We ran ωB97M-V//ωB97X-D3(BJ) on the fragmentation of TeBr into tellurium and bromine atoms in the vapor phase (remark: not checked against measurements) and found that its bond dissociation energy at 0 K is 2.14 eV.
When the reaction CHClI(g) → CHCl(g) + I(g) is calculated with B2GP-PLYP-D3(BJ)//ωB97X-D3(BJ) (remark: not checked against measurements; a ground state's spin is unsure), the bond dissociation energy at 0 K is 2.42 eV.
When the gas-phase dissociation TiCp(OMe) → Ti(OMe) + Cp is calculated with B2GP-PLYP-D3(BJ)//ωB97X-D3(BJ) (remark: not checked against measurements; a ground state's spin is unsure), the bond dissociation energy at 0 K is 4.74 eV.
We ran B2GP-PLYP-D3(BJ)//ωB97X-D3(BJ) on the gas-phase dissociation pyridazine → C4H3N2 (SMILES [c]1ccnnc1) + H (remark: not checked against measurements) and found that its bond dissociation energy at 0 K is 4.77 eV.
We ran B2GP-PLYP-D3(BJ)//ωB97X-D3(BJ) on the gas-phase dissociation Fe(C4H6)(CO)2 → Fe(C4H6)(CO) + CO (ligand: butadiene) (remark: not checked against measurements; a ground state's spin is unsure; spin-contaminated) and found that its bond dissociation energy at 0 K is 1.12 eV.
When the gas-phase dissociation SnCl3(NC4H8) → SnCl2(NC4H8) + Cl (ligand: pyrrolidino) is calculated with ωB97M-V//ωB97X-D3(BJ) (remark: not checked against measurements), the bond dissociation energy at 0 K is 3.17 eV.
When the gas-phase dissociation Hf(NMe2)(OEt) → Hf(NMe2) + OEt is calculated with B2GP-PLYP-D3(BJ)//ωB97X-D3(BJ) (remark: not checked against measurements; a structure keeps a stray imaginary mode), the bond dissociation energy at 0 K is 5.27 eV.
When the gas-phase dissociation PhNO2 → Ph + NO2 (parent molecule: nitrobenzene) is calculated with CCSD(T)//ωB97X-D3(BJ) (remark: not checked against measurements), the bond dissociation energy at 0 K is 3.15 eV.
We ran PBE0-D3(BJ)//ωB97X-D3(BJ) on vapor-phase CHF=CF splitting into neutral C2F2 and H fragments (parent molecule: 1,2-difluorovinyl radical) (remark: not checked against measurements) and found that its bond dissociation energy at 0 K is 2.79 eV.
We ran PBE0-D3(BJ)//ωB97X-D3(BJ) on the unimolecular gas-phase decomposition of Sc(OH)2 to Sc(OH) + OH (remark: not checked against measurements) and found that its bond dissociation energy at 0 K is 5.14 eV.
We ran B2GP-PLYP-D3(BJ)//ωB97X-D3(BJ) on the gas-phase dissociation AsO2 → AsO + O (remark: not checked against measurements) and found that its bond dissociation energy at 0 K is 3.57 eV.
When the reaction TeF2(g) → TeF(g) + F(g) is calculated with r2SCAN-D4//ωB97X-D3(BJ) (remark: not checked against measurements), the bond dissociation energy at 0 K is 3.66 eV.
When the gas-phase dissociation CHFCl2 → CFCl2 + H is calculated with PBE0-D3(BJ)//ωB97X-D3(BJ) (remark: not checked against measurements), the bond dissociation energy at 0 K is 3.93 eV.
We ran B2GP-PLYP-D3(BJ)//ωB97X-D3(BJ) on the gas-phase dissociation TaF4(NHMe) → TaF4 + NHMe (remark: not checked against measurements) and found that its bond dissociation energy at 0 K is 4.12 eV.
When the gas-phase dissociation Ti(OiPr)2 → Ti(OiPr) + OiPr is calculated with B2GP-PLYP-D3(BJ)//ωB97X-D3(BJ) (remark: not checked against measurements; a ground state's spin is unsure), the bond dissociation energy at 0 K is 5.21 eV.
We ran r2SCAN-D4//ωB97X-D3(BJ) on the gas-phase dissociation (SiMeCl2)2 → CH3SiClSiCl2CH3 + Cl (parent molecule: 1,1,2,2-tetrachloro-1,2-dimethyldisilane) (remark: not checked against measurements) and found that its bond dissociation energy at 0 K is 4.61 eV.